Calculations on C on Si's site next to Mg on Si's site in 4H-SiC (P63mc) (on the hexagonal site of Si and the quasi-cubic site of Si, net spin 2 μB at charge 0 and 1 μB at charge -1, in a metastable form at charge -1) with HISS (remark: the spin is unsure; this method missed its lab check) yield a transition level above valence band (0/-1) of 0.98 eV and a transition level below conduction band (0/-1) of 2.70 eV. With HISS, we obtain for a pair made of a vacant O site and Al at the Hf position (VO–AlHf) in monoclinic hafnium oxide (P21/c) (O site with 4 Hf ligands, mean bond length 2.20 Å, net spin moment 1 μB when the charge is 0 and 0 μB when it is -1, metastable geometry at charge 0) (remark: this method missed its lab check) a transition level above valence band (0/-1) of 4.81 eV and a transition level below conduction band (0/-1) of 1.76 eV.